DFT results

At the r2SCAN+rVV10 level, monoclinic Ba2CrTaSe6 (C2/m, #12) shows a separation of the two highest valence bands in the VBM spin channel of 0.03 eV.